{"compound": "orthorhombic Ba5SSe4", "space_group": "Immm", "method": "r2SCAN", "average volume per atom [Å3/atom]": 36}
{"compound": "tetragonal MgCdZn2S4", "space_group": "I-42m", "method": "PET-OMAD-S+D3(BJ) (machine-learned potential)", "average volume per atom [Å3/atom]": 21}
{"compound": "cubic TaRuAs", "space_group": "F-43m", "method": "PBEsol+SOC", "electron band mass [m_0]": 0.24}
{"compound": "rhombohedral LiRhF6", "space_group": "R-3", "method": "r2SCAN", "net magnetic moment μ [μB/atom]": 0.2}
{"compound": "cubic LaAlF6", "space_group": "Fm-3m", "method": "PBEsol", "remark": "doubtful", "directionally averaged hole effective mass (harmonic mean) [m_0]": 5.623}
{"compound": "orthorhombic Hf3V2In", "space_group": "Cmmm", "method": "PBEsol", "K0 [GPa]": 117}
{"compound": "trigonal HfSn4S6Se4", "space_group": "P3m1", "system": "+1.5% biaxial strain in (0001), no Poisson relaxation", "method": "DSH", "calculated Eg^dir [eV]": 1.853}
{"compound": "trigonal CsRb2I3", "space_group": "P-3m1", "method": "LDA", "C13 [GPa]": 14.61, "C33 [GPa]": 18.48, "C44 [GPa]": 13.40, "Voigt-Reuss-Hill Poisson ratio ν_VRH": 0.335, "polycrystalline longitudinal sound velocity [km/s]": 2.418, "isotropic aggregate VS [km/s]": 1.205}
{"compound": "rhombohedral SrCoF6", "space_group": "R-3m", "method": "LDA+U", "net magnetic moment μ [μB/atom]": 0.6}
{"compound": "hexagonal TaPdGe", "space_group": "P63mc", "method": "PBEsol", "remark": "without LO-TO splitting", "highest Γ-point phonon frequency [cm-1]": 248}
{"compound": "cubic Ca2AuAs", "space_group": "Fm-3m", "method": "vdW-DF3-opt2", "average volume per atom [Å3/atom]": 23}
{"compound": "orthorhombic La2Fe2MnRhSi4", "space_group": "C222", "method": "optB88-vdW", "DOS within ~0.4 eV of EF [states/eV per atom]": 0.749, "spin polarization near EF [%]": -8.00, "largest local spin magnetic moment μ_spin [μB]": 0.519}